Task: estimate the DFT-LDA result for the (010) surface of CuFe2S3 (space group Pnma) (4.8 Å film).
Answer: calculated VBM–CBM gap 0.00 eV